Calculated properties

formula, symmetry, functional, result
BaIr8P4, I4/m, r2SCAN, shortest Ir–P distance 2.22 angstrom; shortest Ba–P distance 3.44 angstrom
Zr2Ni3Zn9, C2/c, r2SCAN, shortest Ni–Zn distance 2.38 angstrom; shortest Zr–Zn distance 2.83 angstrom
CaIrCl6, C2/m, r2SCAN+rVV10, shortest Ir–Cl distance 2.30 angstrom; shortest Ca–Cl distance 2.73 angstrom
CaPd4Ge2, P42/mnm, r2SCAN, shortest Pd–Ge distance 2.51 angstrom; shortest Ca–Ge distance 3.06 angstrom
RbNaCuBr4, P-1, r2SCAN+rVV10, shortest Cu–Br distance 2.35 angstrom; shortest Na–Br distance 2.88 angstrom; shortest Rb–Br distance 3.31 angstrom
YbCuPb, P63/mmc, r2SCAN, shortest Cu–Pb distance 2.67 angstrom; shortest Yb–Cu distance 3.23 angstrom
CaIrZnGa, Cmc21, r2SCAN, shortest Ir–Ga distance 2.52 angstrom; shortest Ir–Zn distance 2.57 angstrom; shortest Ca–Ir distance 2.92 angstrom
TiNiZn, Cmcm, r2SCAN, shortest Ti–Ni distance 2.48 angstrom; d_NN(Zn–Zn) 2.49 angstrom
Sn2Sb, I4/mmm, r2SCAN+rVV10, shortest Sn–Sb distance 3.19 angstrom
MgVO2, R-3m, r2SCAN+U, shortest Mg–O distance 2.09 angstrom; shortest V–O distance 2.17 angstrom
hexagonal diamond Sn, P63/mmc, r2SCAN, d_NN(Sn–Sn) 2.84 angstrom
Cs3AlP2, P21/c, r2SCAN+rVV10, shortest Al–P distance 2.24 angstrom; shortest Cs–P distance 3.51 angstrom; shortest Cs–Al distance 3.58 angstrom
Th(SO4)2·9H2O, P21/m, r2SCAN+rVV10, shortest H–O distance 0.97 angstrom; shortest S–O distance 1.48 angstrom; shortest Th–O distance 2.41 angstrom
CaRh2Ga9, P6/mmm, r2SCAN, shortest Rh–Ga distance 2.34 angstrom; shortest Ca–Ga distance 3.39 angstrom
Cu(C2SO4F3)2·4H2O, P-1, r2SCAN+rVV10, shortest H–O distance 0.97 angstrom; shortest C–O distance 1.23 angstrom; shortest C–F distance 1.34 angstrom; shortest S–O distance 1.42 angstrom; shortest S–F distance 1.57 angstrom; shortest Cu–O distance 1.95 angstrom
Rb2Al2Sb3, C2/m, r2SCAN+rVV10, shortest Al–Sb distance 2.69 angstrom; shortest Rb–Sb distance 3.55 angstrom